We ran PBE on the (100) surface of rutile VO2 (P42/mnm) (6.8 Å film) and found that its density of states within about 0.2 eV of the Fermi level is 0.382 states/eV per atom, its spin polarisation near the Fermi level is 95.37 % and its largest spin moment on one atom is 1.438 μB. We ran rev-vdW-DF2 on the PtSn4-type IrSn$_4$ (001) surface (thickness t = 9.5 Å) (remark: doubtful) and found that its density of states within about 0.2 eV of the Fermi level is 0.667 states/eV per atom. When a sheet of trigonal GeSe$_2$ (P-3m1, trigonal) (3L) is calculated with PBE+D3(BJ), the density of states within about 0.2 eV of the Fermi level is 0.274 states/eV per atom. When the orthorhombic Nb$_2$AsP (100) surface (Imm2, orthorhombic) (thickness t = 6.7 Å) is calculated with PBE, the density of states within about 0.2 eV of the Fermi level is 0.652 states/eV per atom. When monoclinic InSn (C2/m, monoclinic) is calculated with PBE, the density of states within about 0.2 eV of the Fermi level is 0.468 states/eV per atom and the mean Fermi velocity is 13.35 10⁵ m/s. We ran PBE on rhombohedral Hf$_3$N$_2$ (R3m, rhombohedral) and found that its density of states within about 0.2 eV of the Fermi level is 0.586 states/eV per atom. When the Heusler TiFe$_2$Sn (110) surface (thickness t = 10.5 Å) is calculated with PBEsol (remark: doubtful), the density of states within about 0.2 eV of the Fermi level is 0.961 states/eV per atom. When the B20 NiSi (001) surface (thickness t = 4.5 Å) is calculated with PBEsol, the density of states within about 0.2 eV of the Fermi level is 0.328 states/eV per atom. When the tetragonal AgAl (001) surface (I4$_1$/amd, tetragonal) (thickness t = 8.4 Å) is calculated with WC (remark: doubtful), the density of states within about 0.2 eV of the Fermi level is 0.430 states/eV per atom. We ran r2SCAN+rVV10 on orthorhombic MnFeCoNi (Pmm2, orthorhombic) and found that its density of states within about 0.2 eV of the Fermi level is 0.730 states/eV per atom, its mean Fermi velocity is 3.329 10⁵ m/s, its spin polarisation near the Fermi level is -49.15 % and its largest spin moment on one atom is 3.254 μB. We ran PBE on the tetragonal TaTiRu$_2$ (110) surface (P4/mmm, tetragonal) (thickness t = 4.3 Å) (remark: doubtful) and found that its density of states within about 0.2 eV of the Fermi level is 0.789 states/eV per atom. When the (11-20) surface of RbLi4La (P6/mmm) (7.8 Å film) is calculated with PBEsol (remark: doubtful), the density of states within about 0.2 eV of the Fermi level is 0.815 states/eV per atom.